Calculated properties

compound	symmetry	functional	heat of formation [eV per atom]
LiTi2Cl6	C2/m	r2SCAN+U+rVV10	-1.95
C₆H₁₆F₆N₂OTi	P1̄	r2SCAN+rVV10	-1.01